Calculated properties

HSE06 gives CuGaTeS (010) [Cc, No. 9] (outermost layer Ga, subsurface TeS, from the bulk band edges) an electron affinity of 3.84 eV.

HSE06 gives the (10-11) surface of MgZnMnF6 [P-31c] (ending in F over F and Zn, from the bulk band edges) an electron affinity of 2.13 eV.

HSE06 predicts that Fe(TeO3)F (010) [P21/c, No. 14] (outermost layer F (out of O2F), subsurface half a layer of Fe, Te, O, O2F, 2 O (out of O2F) and O, from the bulk band edges) has an electron affinity of 4.78 eV.

HSE06 gives Y4N2Te2Se (20-1) [C2/m, No. 12] (outermost layer half a layer of Se, subsurface YTe, from the bulk band edges) an electron affinity of 3.89 eV.

r²SCAN+rVV10 predicts that a (1-11)-oriented surface of sodium phosphide (NaP15) [P-1, No. 2] (outermost layer 3 P, subsurface 3 P and 3 P, from the bulk band edges) has an electron affinity of 4.06 eV.

r2SCAN predicts that ordered Hf0.875Zr0.125O2 (001) [P1, No. 1] (outermost layer 2 O, subsurface 2 O and HfZr, from the bulk band edges) has an electron affinity of 3.21 eV.

HSE06 gives WTeO6 (10-10) [R-3, No. 148] (outermost layer 2 O, subsurface WTeO2, from the bulk band edges) an electron affinity of 6.87 eV.

HSE06 predicts that a (100)-oriented surface of gallium chromium molybdenum oxide (Ga2CrMoO6) [C2/c, No. 15] (outermost layer Ga, subsurface O, from the bulk band edges) has an electron affinity of 3.81 eV.

HSE06 predicts that a (010)-oriented surface of strontium manganese tungsten oxide (Sr2MnWO6) [P21/c, No. 14] (outermost layer O, subsurface O, from the bulk band edges) has an electron affinity of 2.82 eV.

HSE06 predicts that Ba(OH)2·H2O (120) [Pmc21, No. 26] (outermost layer H, subsurface H and Ba, from the bulk band edges) has an electron affinity of -0.20 eV.

HSE06 predicts that a (01-11)-oriented surface of barium zirconium titanium oxide (Ba3Zr2TiO9) [P-3m1, No. 164] (outermost layer Ba3O3, subsurface Zr2TiO6, from the bulk band edges) has an electron affinity of 0.29 eV.

HSE06 gives the (111) surface of thortveitite-type Mg2As2O7 [C2/m] (ending in O over O and Mg, from the bulk band edges) an electron affinity of 3.15 eV.

r²SCAN+U gives the (101) surface of Sr3Fe2O5 [Immm] (ending in half a plane of O over FeO, O and Sr, from the bulk band edges) an electron affinity of 2.75 eV.

r2SCAN predicts that a (10-11)-oriented surface of potassium hexanitroruthenate(II) (K4Ru(NO2)6) [R-3, No. 148] (outermost layer O, subsurface KO, from the bulk band edges) has an electron affinity of 2.96 eV.

r2SCAN predicts that rhombohedral holmium oxyfluoride (01-12) (outermost layer OF, subsurface Ho, from the bulk band edges) (remark: 4f levels left out) has an electron affinity of 1.29 eV.

HSE06 gives a (101)-oriented surface of calcium tin telluride (Ca5SnTe6) [C2/m, No. 12] (outermost layer Ca2Te2 (out of Ca5SnTe6), subsurface Ca5SnTe6, from the bulk band edges) an electron affinity of 2.30 eV.

HSE06 predicts that CdAsP (011) [I212121, No. 24] (outermost layer half a layer of Cd, subsurface As, from the bulk band edges) has an electron affinity of 3.19 eV.

HSE06 predicts that the (111) surface of LiSCN [Pnma] (ending in S (out of LiS) over LiN, S, C, C and LiN, from the bulk band edges) has an electron affinity of 1.82 eV.

HSE06 predicts that the (110) surface of Ge7Si25 [P1] (ending in Ge4Si4 over GeSi7, from the bulk band edges) has an electron affinity of 3.95 eV.

r²SCAN+rVV10 gives the (11-1) surface of AgInSeS [Cc] (ending in S over In, from the bulk band edges) an electron affinity of 5.29 eV.

r2SCAN gives a (11-20)-oriented surface of barium hexafluoroiridate(IV) (BaIrF6) [R-3, No. 148] (outermost layer F, subsurface F, F and BaIr, from the bulk band edges) an electron affinity of 6.41 eV.

r²SCAN+U gives the (011) surface of AgCoPO4 [P-1] (ending in 2 O over AgCoP, from the bulk band edges) an electron affinity of 4.38 eV.

HSE06 predicts that a (001)-oriented surface of pentahydroborite (CaB2O(OH)6·2H2O) (outermost layer H, subsurface OH, from the bulk band edges) has an electron affinity of -0.04 eV.

r2SCAN gives La2Si3O9 (11-2) [C2/m, No. 12] (outermost layer O, subsurface O and 2 O, from the bulk band edges) an electron affinity of 2.11 eV.